Calculated properties

Ac3Ge2C12 (P-3m1) by r2SCAN+D4 => magnetic moment per atom 0.00 μB per atom
Ca4Ge3O12Ti (#148) by DFT-r2SCAN => magnetic moment per atom 0.00 μB per atom
As3Be2SbSiSn (#17) by r2SCAN+rVV10 => magnetic moment per atom 0.00 μB per atom
LaPd2 (#189) by DFT-r2SCAN => magnetic moment per atom 0.00 μB per atom
O25Ti12 (#8) by DFT-r2SCAN => magnetic moment per atom 0.00 μB per atom
Cd15Ge8P32PbSi8 (#81) by r2SCANh => magnetic moment per atom 0.00 μB per atom
Bi2O4Sr (#55) by r2SCAN+rVV10 => magnetic moment per atom 0.00 μB per atom
BiPd3Te3 (#156) by r2SCAN+rVV10 => magnetic moment per atom 0.00 μB per atom
Cd4GaGe3Li7MgO16 (#1) by DFT-r2SCAN => magnetic moment per atom 0.00 μB per atom
RuSc2 (#139) by DFT-r2SCAN => magnetic moment per atom 0.00 μB per atom
BaO7Si3 (#40) by DFT-r2SCAN => magnetic moment per atom 0.00 μB per atom
Ga4O7Ra (#176) by DFT-r2SCAN => magnetic moment per atom 0.00 μB per atom
YAgHfSe4 (P4122) by DFT-HSE06 => magnetic moment per atom 0.00 μB per atom
Ga28As6P21N (R3) by r2SCANh => magnetic moment per atom 0.00 μB per atom
INa2SbZn (#129) by DFT-r2SCAN => magnetic moment per atom 0.00 μB per atom
Ba5Bi2Te2 (#63) by r2SCAN+rVV10 => magnetic moment per atom 0.00 μB per atom